DFT results

AlZn₃Ca₂ (space group P6₃/mmc, #194) / LDA (remark: doubtful: it includes the strain energy of another functional's geometry) / formation energy: -0.3 eV/atom
GaInS₂ (space group P6₃mc, #186) / PET-OMAD-S+D3(BJ) (machine-learned potential) / formation energy: -0.6 eV/atom
Zr₄MoHfN₆ (space group Pm, #6) / TPSS (remark: doubtful: it includes the strain energy of another functional's geometry) / formation energy: -1.6 eV/atom
Sn₄S₅ (space group I4/m, #87) / PBEsol / formation energy: -0.4 eV/atom
ZnBe₂BaB₂O₆F₂ (space group P3̄, #147) / r2SCAN / formation energy: -2.9 eV/atom
Pb₃S₂Se (space group C2/c, #15) / PET-MAD-S 1.6 (machine-learned potential) / formation energy: -0.7 eV/atom
BiScSb₂Se₆ (space group Cm, #8), two-dimensional structure, 1L / r2SCAN+rVV10 (remark: doubtful: it includes the strain energy of another functional's geometry) / formation energy: -0.7 eV/atom
cubic Ca₃PCl₃ / PET-OMAD-S (machine-learned potential) / formation energy: -2.1 eV/atom
AlPt₂Co₃ (space group P4/mmm, #123) / HSE06 (remark: doubtful: it includes the strain energy of another functional's geometry) / formation energy: -0.3 eV/atom
GaAlAgPd₆ (space group Fmm2, #42) / vdW-DF-cx (remark: doubtful: it includes the strain energy of another functional's geometry) / formation energy: -0.5 eV/atom
Rh₅Ti (space group Cmmm, #65) / r2SCAN+D3(BJ) / formation energy: -0.4 eV/atom
HfZrSi2 (space group P4/mmm) / PET-OMAD-S (machine-learned potential) / formation energy: -0.7 eV/atom
MgCa₂Ba (space group P4mm, #99) / PBEsol / formation energy: 0.0 eV/atom
Al₂Ga₃N₂P₃ (space group Cm, #8) / PBEsol / formation energy: -0.5 eV/atom
Sn₃Ti₂S₄Se₆ (space group Cm, #8), two-dimensional structure, 1L / r2SCAN+D3(BJ) / formation energy: -0.8 eV/atom
PtSi₂ (space group Pnnm, #58) / TM (remark: doubtful: it includes the strain energy of another functional's geometry) / formation energy: -0.4 eV/atom